(Bi, Sc) co-substituted perovskite BaTiO$_3$ (1 Bi on Ba sites and 1 Sc on Ti sites per 8 formula units), space group R3m, single quasi-random configuration, relaxed stress-free cell by r2SCAN+rVV10 (remark: not checked against measurements) -> avg. bond distance for Sc 2.085 Å, minimum Sc bond distance d$_{min}$ 2.034 Å, CN_eff(Sc) 5.8, largest deviation of Sc from its ideal lattice site 0.17 Å, largest deviation of O from its ideal lattice site 0.16 Å
wurtzite Al0.67Sc0.33N with Zn on 2.08% of the cation sites and Si on 2.08% of the cation sites, stress-free, one quasi-random Al30Sc16SiZnN48 cell by r2SCAN+rVV10 -> mean bond length of scandium atoms 2.072 Å